Computed values

Task: estimate the GLLB-SC result for ordered Ga$_{0.4}$Al$_{0.6}$Sb in #8 (under biaxial strain of -3% in the (001) plane).
Answer: hole mass (harmonic mean over directions) 0.152 m_e

Task: estimate the r2SCAN meta-GGA result for HfGeO$_{4}$ in #12.
Answer: lowest optical phonon at the zone centre (negative if imaginary) 79.60 cm⁻¹, mean electronic relative permittivity 3.672 and long-wavelength refractive index (mean over directions) 1.916

Q: What does SevenNet-l3i5 (machine-learned potential) give for Ta$_{3}$WC$_{4}$ in #12 (C2/m chemical order, 46% hetero-pairs)?
A: The formation energy is -0.4 eV/atom.

Task: estimate the GGA-PBE result for HfSi2O6 in C2 (remark: doubtful).
Answer: hole mass (harmonic mean over directions) 3.889 m_e